Simulation summary

CaY$_{2}$Si$_{2}$ (#127) / r2SCAN / avg. Bader charge (Ca): 1.24 e / avg. Bader charge (Y): 1.38 e / avg. Bader charge (Si): -1.85 e
MnNi$_{6}$In (#123) / r2SCAN / avg. Bader charge (Mn): 0.69 e / avg. Bader charge (Ni): -0.20 e / avg. Bader charge (In): 0.52 e
ZnP$_{2}$ (#33) / r2SCAN / avg. Bader charge (Zn): 0.65 e / avg. Bader charge (P): -0.33 e
In$_{6}$GaBi$_{2}$ (#12) / r2SCAN+rVV10 / avg. Bader charge (In): 0.11 e / avg. Bader charge (Ga): -0.06 e / avg. Bader charge (Bi): -0.29 e
MgZr$_{5}$Zn$_{3}$ (#193) / r2SCAN / avg. Bader charge (Mg): 1.38 e / avg. Bader charge (Zr): 0.80 e / avg. Bader charge (Zn): -1.79 e
CoPt9Cu2 (P4/mmm) / r2SCAN / avg. Bader charge (Co): 0.81 e / avg. Bader charge (Pt): -0.20 e / avg. Bader charge (Cu): 0.50 e
qatranaite (CaZn$_{2}$(OH)$_{6}$·2H$_{2}$O) / r2SCAN / avg. Bader charge (Ca): 1.65 e / avg. Bader charge (Zn): 1.32 e / avg. Bader charge (O): -1.30 e / avg. Bader charge (H): 0.61 e
Y$_{2}$Co$_{2}$Zn$_{15}$ (#166) / r2SCAN / avg. Bader charge (Y): 1.65 e / avg. Bader charge (Co): -0.18 e / avg. Bader charge (Zn): -0.20 e
Ti6IrZn (Pm-3) / r2SCAN / avg. Bader charge (Ti): 0.78 e / avg. Bader charge (Ir): -2.97 e / avg. Bader charge (Zn): -1.68 e
Sr$_{3}$GeS$_{4}$ (#25) / r2SCAN+rVV10 / avg. Bader charge (Sr): 1.52 e / avg. Bader charge (Ge): 0.84 e / avg. Bader charge (S): -1.35 e
Na$_{3}$Pu$_{3}$SnS$_{8}$ (#166) / r2SCAN / avg. Bader charge (Na): 0.87 e / avg. Bader charge (Pu): 1.84 e / avg. Bader charge (Sn): 1.63 e / avg. Bader charge (S): -1.22 e
ZrCu$_{4}$Al$_{8}$ (#139) / r2SCAN / avg. Bader charge (Zr): 1.20 e / avg. Bader charge (Cu): -1.71 e / avg. Bader charge (Al): 0.71 e
LaY$_{4}$Se$_{5}$ (#12) / r2SCAN / avg. Bader charge (La): 1.41 e / avg. Bader charge (Y): 1.71 e / avg. Bader charge (Se): -1.65 e
ScZr$_{5}$In$_{3}$ (#193) / r2SCAN / avg. Bader charge (Sc): 1.18 e / avg. Bader charge (Zr): 0.73 e / avg. Bader charge (In): -1.61 e
Mn$_{3}$Zn$_{10}$ (#42) / r2SCAN / avg. Bader charge (Mn): 0.29 e / avg. Bader charge (Zn): -0.09 e
InGa$_{4}$Al (#12) / r2SCAN / avg. Bader charge (In): 0.31 e / avg. Bader charge (Ga): -0.28 e / avg. Bader charge (Al): 0.81 e
Mn$_{3}$FeS$_{4}$ (#215) / r2SCAN / avg. Bader charge (Mn): 1.18 e / avg. Bader charge (Fe): 0.82 e / avg. Bader charge (S): -1.09 e
Zr$_{2}$FeCo (#123) / r2SCAN / avg. Bader charge (Zr): 1.30 e / avg. Bader charge (Fe): -1.29 e / avg. Bader charge (Co): -1.31 e
Bi$_{3}$Se$_{4}$Br (#12) / r2SCAN+rVV10 / avg. Bader charge (Bi): 1.14 e / avg. Bader charge (Se): -0.69 e / avg. Bader charge (Br): -0.66 e
RbK₂Mn₂F₇ (#139) / r2SCAN+U / avg. Bader charge (Rb): 0.90 e / avg. Bader charge (K): 0.89 e / avg. Bader charge (Mn): 1.63 e / avg. Bader charge (F): -0.85 e
Hf$_{9}$W$_{4}$Co (#194) / r2SCAN / avg. Bader charge (Hf): 0.92 e / avg. Bader charge (W): -1.48 e / avg. Bader charge (Co): -2.39 e
BaSrPuN$_{3}$ (#15) / r2SCAN / avg. Bader charge (Ba): 1.40 e / avg. Bader charge (Sr): 1.44 e / avg. Bader charge (Pu): 1.97 e / avg. Bader charge (N): -1.60 e
C$_{14}$H$_{16}$N$_{6}$O$_{4}$ (#4) / r2SCAN+rVV10 / avg. Bader charge (C): 0.32 e / avg. Bader charge (H): 0.06 e / avg. Bader charge (O): -1.12 e / avg. Bader charge (N): -0.16 e
HgCd$_{2}$Se$_{3}$ (#9) / r2SCAN+rVV10 / avg. Bader charge (Hg): 0.44 e / avg. Bader charge (Cd): 0.81 e / avg. Bader charge (Se): -0.69 e
SrThP$_{2}$S$_{8}$ (#135) / r2SCAN+rVV10 / avg. Bader charge (Sr): 1.59 e / avg. Bader charge (Th): 2.40 e / avg. Bader charge (P): 1.64 e / avg. Bader charge (S): -0.91 e
Pb$_{4}$O$_{2}$SBr$_{2}$ (#12) / r2SCAN+rVV10 / avg. Bader charge (Pb): 1.23 e / avg. Bader charge (O): -1.24 e / avg. Bader charge (S): -1.07 e / avg. Bader charge (Br): -0.68 e
PdPt$_{2}$Ge$_{4}$ (#12) / r2SCAN / avg. Bader charge (Pd): -0.39 e / avg. Bader charge (Pt): -0.78 e / avg. Bader charge (Ge): 0.49 e
RhPtSb$_{4}$ (#14) / r2SCAN / avg. Bader charge (Rh): -0.61 e / avg. Bader charge (Pt): -0.89 e / avg. Bader charge (Sb): 0.38 e
Ba$_{8}$PdSn$_{2}$ (#12) / r2SCAN / avg. Bader charge (Ba): 0.82 e / avg. Bader charge (Pd): -2.19 e / avg. Bader charge (Sn): -2.20 e
BaGe$_{2}$Te$_{4}$ (#87) / r2SCAN+rVV10 / avg. Bader charge (Ba): 1.48 e / avg. Bader charge (Ge): 0.36 e / avg. Bader charge (Te): -0.55 e
Cs3LiTh3Te8 (R-3m) / r2SCAN+rVV10 / avg. Bader charge (Cs): 0.78 e / avg. Bader charge (Li): 0.91 e / avg. Bader charge (Th): 2.06 e / avg. Bader charge (Te): -1.18 e
C$_{12}$H$_{9}$BrClN$_{3}$O$_{4}$ (#2) / r2SCAN+rVV10 / avg. Bader charge (C): 0.32 e / avg. Bader charge (H): 0.26 e / avg. Bader charge (O): -0.88 e / avg. Bader charge (N): -0.78 e / avg. Bader charge (Br): -0.03 e / avg. Bader charge (Cl): -0.23 e